Simulation summary

crystal; symmetry; system; theory; remark; surface energy [J/m²]
orthorhombic ZrNiSi (210); Pnma; spin polarization neglected; r2SCAN; -; 2.10
alpha-PbO2-type zinc difluoride (021); -; -; r²SCAN+rVV10; -; 0.81
orthorhombic Er3Cu4Ge4 (011); Immm; -; r2SCAN; -; 1.41
hexagonal Sc2Fe3Al (11-20); P63/mmc; -; r2SCAN; -; 1.95
tetragonal NaCu7P8N16 (101); I-4; -; r2SCAN; may be polar; 1.59
cubic Sc2PtSi (331); Fm-3m; -; r2SCAN; perhaps lowered by a distortion; 1.07
monoclinic TiV5C4 (101); C2/m; -; PBEsol; -; 2.70
Dy3InSe2; P-3m1; (01-12) surface; r²SCAN+rVV10; -; 0.82
tetragonal TaNi5Zn2 (001); I4/mmm; spin polarization neglected; r2SCAN; -; 1.99
hexagonal Co3Si (0001); P63/mmc; -; r2SCAN; -; 1.72
monoclinic K4Au8Ga (401); C2/m; -; r2SCAN; -; 0.53
orthorhombic V20BeSi4C7 (201); Cmm2; -; r2SCAN; -; 3.00
monoclinic LaY3Sc4O12 (100); Pm; -; r2SCAN; -; 1.48
orthorhombic V2Cu (010); Immm; -; r2SCAN; -; 2.25
tetragonal Ca8Ti7SiO24 (110); I4/m; -; r2SCAN; -; 1.16
tetragonal Rb3Ta(O2)4 (rubidium tetraperoxotantalate); I-42m; (101) face; r2SCAN; -; 0.33
monoclinic Mn5Al (11-1); P2/m; -; r2SCAN; perhaps lowered by a distortion; 1.58
orthorhombic SrIn2S4 (strontium indium sulfide); Pnma; (101) face; r²SCAN+rVV10; perhaps lowered by a distortion; 0.81
SrCo2Al9; P6/mmm; (11-21) surface, no spin; r2SCAN; -; 1.48
tetragonal Pt5Ge2 (103); P4/mmm; -; r2SCAN; perhaps lowered by a distortion; 1.38
trigonal Zn2Mn2Nb2O9 (0001); P-3c1; -; r2SCAN; -; 1.02
monoclinic Ga2TeS2 (201); Cc; -; r²SCAN+rVV10; -; 0.40
rhombohedral Sr7CaMnTi7O24 (11-20); R3m; -; r²SCAN+U+rVV10; perhaps lowered by a distortion; 1.78
monoclinic Zr8C4O3 (001); C2/m; -; r2SCAN; -; 1.64